DFT results

- WSi₂ (I4/mmm, No. 139), gallium in an interstitial position: r²SCAN (remark: not checked against measurements; may not be converged with the cell's size; a lower, disordered structure isn't counted; it pushes an atom of Si off its site) dissolution energy of Ga, referenced to bulk Ga 6.37 eV
- AuAl2 (Fm-3m), Pt on Al's site, rich limits set by the pure elements or spontaneous vacancies, ignoring other compounds: r²SCAN (remark: not checked against measurements) heat of solution of bulk platinum at the Au-rich limit -0.08 eV, heat of solution of bulk platinum at the Al-rich limit 0.65 eV
- W (Pm-3n), interstitial I, most stable site, I next to 9 W, host W displaced off the lattice sites, I taken from I2 gas: r²SCAN (remark: not checked against measurements; the small cell strains the interstitial, raising its energy) solution energy without ZPE correction 12.09 eV, dissolution energy including zero-point vibrational energy 12.13 eV
- NiAl (Pm-3m), Re on Al's site, rich limits set by the pure elements or spontaneous vacancies, ignoring other compounds: PBEsol on r2SCAN geometries (remark: not checked against measurements) heat of solution of bulk rhenium at the Ni-rich limit 1.31 eV, heat of solution of bulk rhenium at the Al-rich limit 2.43 eV
- an extra Pt atom in amorphous Ir45Ta55, relaxed from the largest voids, mean over sites: PBEsol on r2SCAN geometries (remark: not checked against measurements; a learned potential made the glass) E_sol (ref. bulk Pt) -0.84 eV, E_sol at the saddle point of the easiest hop, referenced to bulk Pt 0.57 eV
- TiSi2 (Cmcm), Be on Si's site, the lowest of the inequivalent sites, rich limits set by the pure elements or spontaneous vacancies, ignoring other compounds: r²SCAN (remark: not checked against measurements) heat of solution of bulk beryllium at the Ti-rich limit -0.84 eV, heat of solution of bulk beryllium at the Si-rich limit -0.13 eV
- rhodium interstitial in amorphous TiSi₂O₆, charge +3, Fermi level at mid-gap, mean over cells' lowest sites: DD-PBE0 on r2SCAN geometries (remark: not checked against measurements; a learned potential made the glass) solution energy with a gas-phase Rh atom as reference -1.76 eV
- Pd2Si (P-62m), Ta on Si's site, the lowest of the inequivalent sites, rich limits set by the pure elements or spontaneous vacancies, ignoring other compounds: optB86b-vdW on r2SCAN geometries (remark: not checked against measurements) heat of solution of bulk tantalum at the Pd-rich limit -0.29 eV, heat of solution of bulk tantalum at the Si-rich limit 1.73 eV
- ZrSi₂ (Cmcm, No. 63), substitutional gold impurity at the zirconium site: r²SCAN (remark: not checked against measurements) heat of solution of gold (references: bulk Au and bulk Zr) 4.07 eV
- Ta₂N (P-31m, No. 162), chromium in an interstitial position: RPBE on r2SCAN geometries (remark: not checked against measurements; it pushes an atom of N off its site) dissolution energy of Cr, referenced to bulk Cr 6.15 eV
- AlTi₂C (P6₃/mmc, No. 194), substitutional lithium impurity at the aluminum site: optB86b-vdW on r2SCAN geometries (remark: not checked against measurements; a structure wasn't relaxed in its final electronic state) heat of solution of lithium (references: bulk Li and bulk Al) 1.82 eV
- iridium interstitial in amorphous ZrSiO₄, charge +3, Fermi level at mid-gap, mean over cells' lowest sites: PBEsol on r2SCAN geometries (remark: not checked against measurements; a learned potential made the glass) E_sol (ref. bulk Ir) 4.22 eV, solution energy with a gas-phase Ir atom as reference -4.15 eV
- Nb₄N₃ (I4/mmm, No. 139), substitutional titanium impurity at the niobium site, the lowest of the inequivalent sites: RPBE on r2SCAN geometries (remark: not checked against measurements) heat of solution of titanium (references: bulk Ti and bulk Nb) -1.12 eV
- RhSi (Pnma, No. 62), substitutional copper impurity at the rhodium site: PBEsol on r2SCAN geometries (remark: not checked against measurements) heat of solution of copper (references: bulk Cu and bulk Rh) 1.64 eV
- AlTi₂N (P6₃/mmc, No. 194), substitutional gold impurity at the nitrogen site: optB86b-vdW on r2SCAN geometries (remark: not checked against measurements) solution energy of Au relative to bulk Au and N₂ 9.08 eV
- HfC (Fm-3m), Al on Hf's site, rich limits set by the pure elements or spontaneous vacancies, ignoring other compounds: r²SCAN (remark: not checked against measurements) heat of solution of bulk aluminum at the Hf-rich limit 3.27 eV, heat of solution of bulk aluminum at the C-rich limit 1.83 eV
- amorphous Na₂Si₂O₅ network, one H2 molecule, at one cell's lowest site, centred 2.83 Å from the nearest atom of the undisturbed glass, closest contact H to O 2.53 Å: r2SCAN on r2SCAN+rVV10 geometries (remark: not checked against measurements; a learned potential made the glass) energy of solution from the gas phase (negative if energetically favourable) -0.08 eV
- TiC (Fm-3m, No. 225), tin in an interstitial position: PBEsol on r2SCAN geometries (remark: not checked against measurements; it pushes an atom of C off its site) dissolution energy of Sn, referenced to bulk Sn 9.05 eV
- IrO₂ (P4₂/mnm, No. 136), substitutional palladium impurity at the iridium site, rich limits set by the pure elements or spontaneous vacancies, ignoring other compounds: RPBE on r2SCAN geometries (remark: not checked against measurements) heat of solution of bulk palladium at the Ir-rich limit 1.30 eV, heat of solution of bulk palladium at the O-rich limit -0.53 eV
- Ta₄N₅ (I4/m, No. 87), bound F–vacancy pair, with the vacancy on the N site,, the lowest of the inequivalent N sites, F next to 4 Ta and 12 N, including the vacancy's formation, F taken from HF with release of H2, removed N referred to the pure element: r2SCAN+rVV10 on rescaled r2SCAN geometries (remark: not checked against measurements) solution energy without ZPE correction 2.66 eV, dissolution energy with r2SCAN zero-point correction 2.59 eV
- Mo₂C (Pbcn, No. 60), substitutional platinum impurity at the molybdenum site, rich limits set by the pure elements or spontaneous vacancies, ignoring other compounds: PBEsol on r2SCAN geometries (remark: not checked against measurements) heat of solution of bulk platinum at the Mo-rich limit 1.62 eV, heat of solution of bulk platinum at the C-rich limit 1.32 eV
- TaN (P-6m2, No. 187), bound Cl–vacancy pair, with the vacancy on the Ta site,, Cl next to 6 N and 7 Ta, including the vacancy's formation, Cl taken from Cl2 gas, removed Ta referred to the pure element: RPBE on rescaled r2SCAN geometries (remark: not checked against measurements) solution energy without ZPE correction 6.74 eV, dissolution energy with r2SCAN zero-point correction 6.78 eV
- RuO2 (P42/mnm), P trapped at a vacancy of Ru, P next to 6 O, including the vacancy's formation, P taken from P2 gas, removed Ru referred to the pure element: r2SCAN+rVV10 on rescaled r2SCAN geometries (remark: not checked against measurements; run without spin, though r2SCAN would give the crystal moments) solution energy without ZPE correction -3.10 eV, dissolution energy with r2SCAN zero-point correction -3.04 eV
- Al₂Pt (Fm-3m, No. 225), substitutional antimony impurity at the aluminum site: r²SCAN (remark: not checked against measurements) heat of solution of antimony (references: bulk Sb and bulk Al) 1.02 eV
- interstitial Co atom in low-density a-SiO₂, charge -1, Fermi level at mid-gap, mean over cells' lowest sites: r2SCAN+rVV10 on r2SCAN geometries (remark: not checked against measurements; the glass is a bond-switching model) E_sol (ref. bulk Co) 5.32 eV, solution energy with a gas-phase Co atom as reference 0.43 eV
- amorphous MgSiO₃ network, one Ar atom, at one cell's lowest site, centred 2.27 Å from the nearest atom of the undisturbed glass, closest contact Ar to O 2.66 Å: PBE0-D3(BJ) on r2SCAN+rVV10 geometries (remark: not checked against measurements; a learned potential made the glass) energy of solution from the gas phase (negative if energetically favourable) 0.74 eV
- Ti2CN (I41/amd), O trapped at a vacancy of C, O next to 6 Ti, one N atom moved from its own site to a site of C, including the vacancy's formation, O taken from O2 gas, removed C referred to the pure element: r2SCAN+rVV10 on rescaled r2SCAN geometries (remark: not checked against measurements) solution energy without ZPE correction -3.77 eV, dissolution energy with r2SCAN zero-point correction -3.75 eV
- MoN (Pnma, No. 62), chlorine in an interstitial position, most stable site, Cl taken from HCl with release of H2: r2SCAN+rVV10 on rescaled r2SCAN geometries (remark: not checked against measurements; the defect's cell may have distorted, which slightly raises its energy; the small cell strains the interstitial, raising its energy) solution energy without ZPE correction 6.66 eV, dissolution energy with r2SCAN zero-point correction 6.68 eV
- Ni₃Si (Pm-3m, No. 221), substitutional manganese impurity at the nickel site: r²SCAN (remark: not checked against measurements) heat of solution of manganese (references: bulk Mn and bulk Ni) 0.10 eV
- lithium interstitial in amorphous W₃₉Si₂₃N₃₈, relaxed from the largest voids, mean over sites: r²SCAN (remark: not checked against measurements; a learned potential made the glass; the glass settled further at some sites) E_sol (ref. bulk Li) -1.34 eV
- Ta (Im-3m, No. 229), rhodium in an interstitial position: PBEsol on r2SCAN geometries (remark: not checked against measurements) dissolution energy of Rh, referenced to bulk Rh 3.08 eV
- Ti₅Si₃ (P6₃/mcm, No. 193), substitutional vanadium impurity at the titanium site, the lowest of the inequivalent sites, rich limits set by the pure elements or spontaneous vacancies, ignoring other compounds: optB86b-vdW on r2SCAN geometries (remark: not checked against measurements) heat of solution of bulk vanadium at the Ti-rich limit 0.11 eV, heat of solution of bulk vanadium at the Si-rich limit -1.13 eV